At the HSE level, a (10$\bar{1}$0)-oriented Cs$_{3}$F$_{2}$Cl surface (space group P$\bar{3}$m1) (film thickness 11.4 Å) shows an electron affinity of 1.06 eV.
At the WC level, a (11$\bar{2}$0)-oriented Li$_{4}$BaAs$_{2}$ surface (space group R$\bar{3}$m) (film thickness 11.1 Å) shows an electron affinity of 2.78 eV.